Simulation summary

mBJ gives arsenic at the sulfur position (AsS) (site 3 of 3) in Lu$_{4}$S$_{5}$O (C2) (20% As doping) a calculated energy gap between occupied and unoccupied states of 1.123 eV.